Calculations on the removal of one surface atom as HfCl4(g) on hydroxylated monoclinic HfO2(001), with 7.6 bridging OH per nm², after adsorbing 5.7 HCl per nm² (1.05 nm² cell) with r2SCAN+rVV10 (remark: not checked against measurements; a rebuilt layer, which a real surface needn't reach; an upper bound) yield a removal energy (at the easiest site found, with any ligands taken from the surface) of 3.89 eV.